Calculated properties

Formula	Space group	Case	observed	Method	Remark	Result
A15 Zr3Au	Pm-3n	In replacing Au, 1 out of 8	-	DFT-PBEsol	-	mean density of states in a window of roughly ±0.4 eV centred on EF 0.989 states/eV per atom
Zr2S3Se	-	sheet	-	DFT-HSE06	-	IP 6.76 eV
hexagonal Bi2Ge3O9	P6_3/m	W replacing Bi, 1 out of 4	-	DFT-r2SCAN	-	substitutional energy 2.26 eV
orthorhombic Sr3AgIn	Cmcm	-	-	DFT-HSE06	-	theoretical energy gap 0.00 eV
Ba2Mg2Au2Si3Ge	C2	-	-	OFR2	doubtful: it includes the strain energy of another functional's geometry	E_mix (ref. BaMgAuSi2 and BaMgAuGe2, both I-4m2) -2.480 meV per atom
rhombohedral Na2TiTeO6	R-3	neutral Ti-on-Te antisite defect, cell size N_atoms = 40	-	DFT-r2SCAN	doubtful	total spin moment ms of the cell 2 Bohr magnetons
In2S2Se	C2/c	(001) surface, 6.0 Å film	-	DFT (LDA)	-	electron affinity (EA) 5.08 eV
BiSbTe3	Pmn21	sheet, 1 layer	-	HISS	-	IP 5.52 eV
(1 0 0)-oriented orthorhombic In4GaP3As2 surface	Imm2	thickness t = 6.2 Å	-	DFT-r2SCAN	-	surface energy γ 0.70 J/m^2
monoclinic MgPbSn2Te4	P2/m	neutral Te vacancy (next to 1 Mg, 2 Pb and 3 Sn), cell size N_atoms = 32	-	PBE0	-	theoretical widest band gap in the vicinity of the Fermi level 0.600 eV; theoretical energy separation between the highest filled and lowest empty states 0.600 eV
monoclinic ZrMn3In6	Pm	-	-	DFT-HSE06	-	mean density of states in a window of roughly ±0.4 eV centred on EF 0.387 states/eV per atom; spin polarisation near the Fermi level -13.16 %; maximum local spin moment 4.502 Bohr magnetons; E_mix (ref. Mn2In3 and Zr2In3, both P4/m) 5.932 meV per atom
monoclinic Ba2Cu2SSe2	C2/m	neutral Se vacancy, cell size N_atoms = 28	-	DFT-HSE06	-	average outward relaxation of the first-neighbor shell around the defect -0.183 Å; largest displacement of a host atom 0.371 Å
tetragonal Pb5S4Se	I4/m	-	-	SCAN+rVV10	-	mh* (harmonic average over directions) 0.140 m₀
Cd8SeTe7	P3m1	Bi substituting for Te (site 1 of 7), 1 in 21	-	DFT-r2SCAN	-	substitutional energy 2.12 eV
trigonal CdTiTeO6	P312	neutral Cu interstitial, 27-atom supercell, elemental reference states	-	r2SCAN+rVV10	-	defect formation energy 1.74 eV
(1 1 0)-oriented cubic MgIrAgIn surface	F-43m	thickness t = 6.8 Å	-	DFT-HSE06	doubtful: it includes the strain energy of another functional's geometry	surface energy γ 1.08 J/m^2
2H-MoSSe	-	-	-	rev-vdW-DF2	-	ΔEf -0.86 eV per atom
Pd4Au2Cu5	C2/m	-	-	r2SCAN+SOC	-	ΔEf -0.11 eV per atom
(10-10)-oriented trigonal Fe3Co2Pt surface	P-3m1	thickness t = 3.5 Å	-	DFT-PBEsol	-	mean density of states in a window of roughly ±0.2 eV centred on EF 0.839 states/eV per atom; spin polarisation near the Fermi level -53.03 %
cubic TaMnCo2	Fm-3m	-	-	DFT-HSE06	-	mean density of states in a window of roughly ±0.2 eV centred on EF 0.392 states/eV per atom; spin polarisation near the Fermi level 86.07 %; maximum local spin moment 3.862 Bohr magnetons
(11-20)-oriented rhombohedral La2FePdO6 surface	R-3	thickness t = 11.3 Å	-	HISS	not the ground state	maximum local spin moment 4.046 Bohr magnetons
rhombohedral Al8AsP3Sb4	R-3m	-	-	PET-MAD-S 1.6 (machine-learned potential)	-	second-order elastic constant C44 45.92 GPa; maximum phonon frequency at Γ (simulation cell) 316.4 1/cm; E_mix (ref. Al2AsSb and Al2PSb, both R-3m) 3.893 meV per atom; ν_VRH 0.297; polycrystalline longitudinal sound velocity 5.284 km/s; polycrystalline transverse sound velocity 2.840 km/s
(11-20)-oriented rhombohedral SnGe3S2Se2 surface	R3m	thickness t = 5.9 Å	-	DFT-r2SCAN	-	electron affinity (EA) 4.08 eV
(11-20)-oriented trigonal HgZn2S3 surface	P3m1	thickness t = 7.8 Å	-	DFT (LDA)	-	IP 5.98 eV
Ce2S3	Pnma	(001) surface, 7.6 Å film	-	MACE-MPA-0 (machine-learned potential)	-	surface energy γ 0.92 J/m^2
Zn3Mo2O9	P21/m	P substituting for O (site 5 of 7), 1 in 36	-	DFT-r2SCAN	-	total spin moment ms of the cell 1 Bohr magnetons; maximum local spin moment 0.430 Bohr magnetons
monoclinic palladium(II) selenite	C2/m	sheet, number of layers: 1	-	rVV10	doubtful: the gap is so narrow that the bands may be inverted	mh* (harmonic average over directions) 1.246 m₀
(1 0 0)-oriented monoclinic Ag5Zn2Ga4 surface	C2/m	thickness t = 9.2 Å	-	DFT-r2SCAN	-	mean density of states in a window of roughly ±0.2 eV centred on EF 0.378 states/eV per atom
Sn3Ge5	Cm	-	-	DFT-r2SCAN	-	cell length a 15.80 Å; lattice constant b 4.242 Å; cell parameter along the c axis 7.347 Å
Mg2PtSn	P63/mmc	-	-	DFT-PBEsol	-	theoretical energy gap 0.00 eV
monoclinic titanium trisulphide	P2_1/m	Zr replacing Ti, 1 out of 8	undoped TiS3 (P21/m): band gap = 1.3 eV	HSE06+D3(BJ)	-	theoretical widest band gap in the vicinity of the Fermi level 1.208 eV; theoretical energy separation between the highest filled and lowest empty states 1.208 eV
cubic Cu3AsS4	P-43m	Ag replacing As, 1 out of 4	-	DFT-r2SCAN	-	mean density of states in a window of roughly ±0.4 eV centred on EF 0.528 states/eV per atom